{"formula": "rhombohedral Sc-Au-Al compound ScAu4Al3", "sg": "R-3m", "xc": "DFT (r2SCAN)", "Au–Al nearest-neighbor distance [Å]": 2.61, "Sc–Au nearest-neighbor distance [Å]": 2.90}